Formula	Symmetry	Functional	Remark	Result
Zn2ZrO4	Fd-3m, No. 227	r²SCAN	doubtful	hole mass (harmonic mean over directions) 1.280 m_e
RbK2H2F	I4/mmm, No. 139	LDA	-	mean electron mass 1.24 electron masses
GaAlAsN	P3m1	r²SCAN	-	density of states within about 0.2 eV of the Fermi level 0.065 states/eV per atom
Nb4AlGeC2	P-6m2, No. 187	HSE06	doubtful: it includes the strain energy of another functional's geometry	energy of formation -0.7 eV per atom